First-principles data

the aqueous cleavage of the Si-N bond of Si(OH)3-N(SiH3)2 (a cluster model of silicon nitride) by H2O2 (keeping its O-O bond), 3 further explicit waters, etchant at 1 mol/L, associative path
functional: ωB97M-V/SMD//B3LYP-D4
remark: this method missed its lab check
ΔE_elec of the product complex vs. separated reactants: -44.0 kJ/mol

wet-etch reaction in which aqueous F⁻ breaks the Si-Si bond of silicon modeled as a SiF3-SiH(SiH3)2 cluster, associative pathway, 3 additional explicit waters, etchant concentration 1 mol/L
functional: ωB97M-V/SMD//B3LYP-D4
remark: this method missed its lab check
ΔE_elec of the product complex vs. separated reactants: -197.9 kJ/mol

attack of HF2⁻ on SiF3-CH2CH2SiH3 (a cluster representing SiC or SiCO) with Si–C cleavage in water, associative pathway, 3 additional explicit waters, etchant concentration 1 mol/L
functional: ωB97M-V/SMD//B3LYP-D4
remark: this method missed its lab check
ΔE_elec of the product complex vs. separated reactants: -164.9 kJ/mol

acid hydrolysis of the Si–N bond in the silicon nitride cluster model Si(NH2)2(OH)-NHSiH3 by H3O⁺ in aqueous solution, associative pathway, 4 additional explicit waters, etchant concentration 1 mol/L
functional: ωB97M-V/SMD//B3LYP-D4
remark: this method missed its lab check
ΔE_elec of the product complex vs. separated reactants: -185.7 kJ/mol

H3PO4 attack on a Ge(OH)3-OGe(OH)3 cluster representing GeO2 with Ge–O bond rupture in aqueous medium, associative pathway, 2 additional explicit waters, etchant concentration 1 mol/L
functional: ωB97M-V/SMD//B3LYP-D4
remark: this method missed its lab check
ΔE_elec of the product complex vs. separated reactants: -59.6 kJ/mol

aqueous-phase scission of the zirconium–oxygen bond in Zr(OH)F2-OZr(OH)3 (a molecular model for ZrO2) by the F⁻ ion, 3 additional explicit H₂O, etchant at 1 mol L⁻¹, path starting with binding of the new group at the metal center
functional: ωB97M-V/SMD//B3LYP-D4
remark: this method missed its lab check; includes the metal's uptake of water; the metal may hold too few waters; forms with a further bridge, which can be much lower, were left out
ΔE_elec of the product complex vs. separated reactants: -162.2 kJ/mol

the aqueous cleavage of the Si-O bond of Si(OH)2F-OSiH3 (a cluster model of SiO2) by H3PO4, 6 further explicit waters, etchant at 1 mol/L, associative path
functional: ωB97M-V/SMD//B3LYP-D4
remark: this method missed its lab check
ΔE_elec of the product complex vs. separated reactants: -41.3 kJ/mol

HF attack on a Si(OH)2F-OSi(OH)3 cluster representing SiO2 with Si–O bond rupture in aqueous medium, associative pathway, 6 additional explicit waters, etchant concentration 1 mol/L
functional: ωB97M-V/SMD//B3LYP-D4
remark: this method missed its lab check
ΔE_elec of the product complex vs. separated reactants: -69.2 kJ/mol

the aqueous cleavage of the Si-O bond of Si(OH)3-OB(OH)3⁻ (a cluster model of borosilicate glass) by HF with H3PO4, 3 further explicit waters, etchant at 1 mol/L, its parts already together, associative path
functional: ωB97M-V/SMD//B3LYP-D4
remark: this method missed its lab check
ΔE_elec of the product complex vs. separated reactants: -106.2 kJ/mol

H2SO4 attack on a MoO2(OH)-OMoO2OH cluster representing MoO3 with Mo–O bond rupture in aqueous medium, 1 M pre-complexed etchant, +3 explicit H2O, new metal-ligand bond forms first
functional: ωB97M-V/SMD//B3LYP-D4
remark: this method missed its lab check; includes the metal's uptake of water; the metal may hold too few waters; forms with a further bridge, which can be much lower, were left out
ΔE_elec of the product complex vs. separated reactants: -63.4 kJ/mol

wet-etch reaction in which aqueous F⁻ breaks the Si-Si bond of silicon modeled as a SiH2(SiH3)-SiH3 cluster, associative pathway, 4 additional explicit waters, etchant concentration 1 mol/L
functional: ωB97M-V/SMD//B3LYP-D4
remark: this method missed its lab check
ΔE_elec of the product complex vs. separated reactants: -85.2 kJ/mol

breaking of the In-N bond in a cluster model of InN, InCl2(H2O)-NHIn(OH)2(H2O), by HF with H3O⁺ participation in the aqueous phase, 1 M pre-complexed etchant, +3 explicit H2O, new metal-ligand bond forms first
functional: ωB97M-V/SMD//B3LYP-D4
remark: this method missed its lab check; a structure keeps a stray imaginary mode; includes the metal's uptake of water; the metal may hold too few waters; forms with a further bridge, which can be much lower, were left out
ΔE_elec of the product complex vs. separated reactants: -213.6 kJ/mol

scandium–oxygen bond rupture by the combined action of HF and H3O⁺ in water for the Sc(OH)2(H2O)–OSi(OH)3 cluster representing scandium silicate, 1 M pre-complexed etchant, +3 explicit H2O, new metal-ligand bond forms first
functional: ωB97M-V/SMD//B3LYP-D4
remark: this method missed its lab check; includes the metal's uptake of water; the metal may hold too few waters; forms with a further bridge, which can be much lower, were left out
ΔE_elec of the product complex vs. separated reactants: -216.2 kJ/mol

the aqueous cleavage of the Al-O bond of Al(OH)2(H2O)-OSi(OH)3 (a cluster model of a silicate of Al) by HF, 3 further explicit waters, etchant at 1 mol/L, a path on which the metal first binds the new group
functional: ωB97M-V/SMD//B3LYP-D4
remark: this method missed its lab check; includes the metal's uptake of water; the metal may hold too few waters; forms with a further bridge, which can be much lower, were left out
ΔE_elec of the product complex vs. separated reactants: -107.9 kJ/mol

aqueous cleavage of the In-O bond of In(OH)2(H2O)-OZn(OH)(H2O)2 (a cluster model of an oxide of In, Ga, Zn or Sn, such as IGZO or ITO) by H2O2 (keeping its O-O bond), 3 additional explicit H₂O, etchant at 1 mol L⁻¹, path starting with binding of the new group at the metal center
functional: ωB97M-V/SMD//B3LYP-D4
remark: this method missed its lab check; includes the metal's uptake of water; the metal may hold too few waters; forms with a further bridge, which can be much lower, were left out
ΔE_elec of the product complex vs. separated reactants: -69.0 kJ/mol